Simulation summary

## La2Ir in P42/mnm
r²SCAN results
electronic DOS at the Fermi energy: 0.76 per eV per atom

## KYMgSe₃ in Cmcm, No. 63
HSE06 results
theoretical lowest direct bandgap: 3.36 eV
bandgap calculated with spin–orbit coupling (SOC): 3.15 eV
theoretical minimum direct band gap with spin-orbit coupling: 3.25 eV

## Pd₄Au₃Al₂ in C2/m, No. 12
r²SCAN results
(ρλ)_max (worst transport axis): 19.7 ×10⁻¹⁶ Ω m²

## Sc4Ni2Al in P63/mmc
r²SCAN results
formation energy from the elements: -0.35 eV/atom